DFT results

BaMnO₈P₂ in P3̄, no. 147; r2SCAN+U; Bader volume averaged over Ba sites: 24.0 Å3; Bader volume averaged over Mn sites: 6.5 Å3; Bader volume averaged over P sites: 2.8 Å3; Bader volume averaged over O sites: 14.5 Å3
Zr2Ni2In in P42/mnm; DFT (r2SCAN); Bader volume averaged over Zr sites: 14.4 Å3; Bader volume averaged over Ni sites: 17.2 Å3; Bader volume averaged over In sites: 22.3 Å3
MnO₃Sn in R3c, no. 161; r2SCAN+U; Bader volume averaged over Mn sites: 10.4 Å3; Bader volume averaged over Sn sites: 10.0 Å3; Bader volume averaged over O sites: 12.9 Å3
Co₃Ga₈Rh₂ in Cmmm, no. 65; DFT (r2SCAN); Bader volume averaged over Co sites: 12.9 Å3; Bader volume averaged over Rh sites: 19.4 Å3; Bader volume averaged over Ga sites: 13.9 Å3
Ge2N3H in Cmc21; DFT (r2SCAN); Bader volume averaged over Ge sites: 8.6 Å3; Bader volume averaged over N sites: 16.2 Å3; Bader volume averaged over H sites: 3.7 Å3
Nb₆RhW in I4/mmm, no. 139; DFT (r2SCAN); Bader volume averaged over Nb sites: 16.3 Å3; Bader volume averaged over W sites: 20.0 Å3; Bader volume averaged over Rh sites: 19.7 Å3
Bi₂ClInO₄ in P4/mmm, no. 123; DFT (r2SCAN); Bader volume averaged over Bi sites: 19.8 Å3; Bader volume averaged over In sites: 11.7 Å3; Bader volume averaged over O sites: 12.6 Å3; Bader volume averaged over Cl sites: 27.9 Å3
Cu₃InSr₂ in Fmmm, no. 69; DFT (r2SCAN); Bader volume averaged over Sr sites: 20.9 Å3; Bader volume averaged over Cu sites: 24.6 Å3; Bader volume averaged over In sites: 34.0 Å3
VPd2Pt6 in C2/m; DFT (r2SCAN); Bader volume averaged over V sites: 9.5 Å3; Bader volume averaged over Pd sites: 14.5 Å3; Bader volume averaged over Pt sites: 16.0 Å3
P₂Rb₂S₇Y in C2, no. 5; r2SCAN+rVV10; Bader volume averaged over Rb sites: 28.1 Å3; Bader volume averaged over Y sites: 14.9 Å3; Bader volume averaged over P sites: 10.1 Å3; Bader volume averaged over S sites: 30.7 Å3
Au14InSb in Amm2; DFT (r2SCAN); Bader volume averaged over Au sites: 18.5 Å3; Bader volume averaged over In sites: 15.6 Å3; Bader volume averaged over Sb sites: 19.1 Å3
FHK₂ in R3̄m, no. 166; DFT (r2SCAN); Bader volume averaged over K sites: 21.6 Å3; Bader volume averaged over H sites: 19.5 Å3; Bader volume averaged over F sites: 18.8 Å3